Calculated properties

Formula; System; Theory; Remark; Result
free pair of neutral calcium and krypton atoms; head-on approach along the lowest potential curve found, at the stated c.m. energy; scalar-relativistic PBE0; not checked against measurements; "minimum approach distance at an energy of 1 eV 2.506 angstrom; minimum approach distance at an energy of 3 eV 2.135 angstrom; minimum approach distance at an energy of 10 eV 1.773 angstrom; minimum approach distance at an energy of 30 eV 1.443 angstrom; minimum approach distance at an energy of 100 eV 1.088 angstrom; minimum approach distance at an energy of 300 eV 0.807 angstrom"
free pair of neutral aluminum and zinc atoms; head-on approach along the lowest potential curve found, at the stated c.m. energy; scalar-relativistic r2SCAN; not checked against measurements; "minimum approach distance at an energy of 1000 eV 0.4568 angstrom; minimum approach distance at an energy of 3000 eV 0.3033 angstrom"
free pair of neutral rubidium and cesium atoms; head-on approach along the lowest potential curve found, at the stated c.m. energy; scalar-relativistic ωB97M-V; not checked against measurements; "minimum approach distance at an energy of 1000 eV 0.702 angstrom; minimum approach distance at an energy of 3000 eV 0.4937 angstrom"
an isolated pair of neutral Cu and Ga atoms; lowest electronic state found, head-on collision, by centre-of-mass energy; scalar-relativistic Hartree-Fock; not checked against measurements; "minimum approach distance at an energy of 1000 eV 0.554 angstrom; minimum approach distance at an energy of 3000 eV 0.3891 angstrom"
free pair of neutral molybdenum and lanthanum atoms; head-on approach along the lowest potential curve found, at the stated c.m. energy; scalar-relativistic CCSD(T); not checked against measurements; minimum approach distance at an energy of 3000 eV 0.514 angstrom
free pair of neutral boron and cesium atoms; head-on approach along the lowest potential curve found, at the stated c.m. energy; scalar-relativistic PBE0; "not checked against measurements; the basis may hold a barely bound electron too tightly"; minimum approach distance at an energy of 1000 eV 0.4155 angstrom
free pair of neutral cesium and rhenium atoms; head-on approach along the lowest potential curve found, at the stated c.m. energy; scalar-relativistic CCSD(T); not checked against measurements; "minimum approach distance at an energy of 300 eV 1.023 angstrom; minimum approach distance at an energy of 1000 eV 0.763 angstrom; minimum approach distance at an energy of 3000 eV 0.562 angstrom"
free pair of neutral nickel and rubidium atoms; head-on approach along the lowest potential curve found, at the stated c.m. energy; scalar-relativistic MP2; "not checked against measurements; less sure, as one determinant describes the pair poorly"; minimum approach distance at an energy of 1 eV 1.987 angstrom